Calculated properties

ScZrRh<sub>6</sub> in P4/mmm / r²SCAN / electronic density of states near the Fermi level (within about 0.4 eV): 0.873 states/eV per atom
chrome carbide in Cmcm, Cu<sub>Cr</sub> center (site 1 of 2), 1 out of 18 / r²SCAN / electronic density of states near the Fermi level (within about 0.4 eV): 0.711 states/eV per atom